* TiSnS2Se2 [P2/m]: LDA (remark: without LO-TO splitting) highest zone-center phonon frequency 332 cm⁻¹
* tetragonal Ti<sub>2</sub>CoAl<sub>3</sub> [P4mm, no. 99]: PBEsol (remark: without LO-TO splitting) highest zone-center phonon frequency 381 cm⁻¹
* monoclinic AgAl<sub>6</sub> [C2/m, no. 12]: EAM (force field) (remark: without LO-TO splitting) highest zone-center phonon frequency 268 cm⁻¹
* rhombohedral C [R-3m, no. 166], sheet, 2 layers thick: rVV10 (remark: without LO-TO splitting) highest zone-center phonon frequency 1552 cm⁻¹
* rhombohedral NaScSTe [R3m, no. 160]: PBE (remark: without LO-TO splitting) highest zone-center phonon frequency 286 cm⁻¹
* cubic HfNiSi [F-43m, no. 216]: PET-OMat-S (machine-learned potential) (remark: without LO-TO splitting) highest zone-center phonon frequency 306 cm⁻¹
* monoclinic CoCu [C2/m, no. 12]: PET-OMat-S (machine-learned potential) (remark: without LO-TO splitting) highest zone-center phonon frequency 276 cm⁻¹
* orthorhombic W<sub>2</sub>MoSi<sub>6</sub> [C222, no. 21]: PBEsol (remark: without LO-TO splitting) highest zone-center phonon frequency 422 cm⁻¹